MoCrIr2 in Pmm2, orthorhombic by DFT (r2SCAN) -> g(E_F) 0.57 per eV per atom
PuF4 in Fmmm, orthorhombic by r²SCAN+rVV10 -> convex hull distance ΔE_hull 73 meV per atom, cohesive energy 5.28 eV per atom, density ρ 8.49 g/cm^3, formation enthalpy with spin-orbit coupling -3.865 eV per atom; vs observed: PuF4 (C2/c): formation enthalpy -1778 kJ/mol; PuF4 (monoclinic, C2/c): density 7 g/cm³ (293 K)
AlSeCl7 in P1, triclinic by r²SCAN+rVV10 -> electron band mass 16.00 m_e
Pd6AgAu2 in C2/m, monoclinic by DFT (r2SCAN) -> volume-normalized absorption cross section of a small nanosphere in water (400–700 nm) 19 μm²/μm³, volume-normalized absorption cross section of a small nanosphere in water (700–1350 nm) 4.1 μm²/μm³
Hf4CuAg in P4/mmm, tetragonal by DFT (r2SCAN) -> volume-normalized absorption cross section of a small nanosphere in water (400–700 nm) 12 μm²/μm³, volume-normalized absorption cross section of a small nanosphere in water (700–1350 nm) 5.1 μm²/μm³
C18H8O2S2 in P2_1/c, monoclinic by r²SCAN+rVV10 -> abs(C_Q) for S 23.2 MHz, highest zero-field quadrupole resonance frequency of the S nuclei 11.6 MHz
TaNb3V4O20 in Pm, monoclinic by DFT (r2SCAN) -> electron band mass 0.80 m_e
Ba8Pd2PtAu in P2/m, monoclinic by DFT (r2SCAN) -> incompressibility 20 GPa